Calculated properties

La2PtSi3 in Fmmm, no. 69 | r2SCAN | ρλ along the worst axis: 24.8 ×10⁻¹⁶ Ω m²
TaRuPt2 in I4/mmm, no. 139 | r2SCAN | ρλ along the worst axis: 22.0 ×10⁻¹⁶ Ω m² | transport spin polarisation: -23 %